DFT results

crystal	space group	method	enthalpy of formation [eV per atom]
Sr6SnPbO2	No. 225	PBE	-1.49
tetragonal thallium indium diselenide	-	PBEsol	-0.49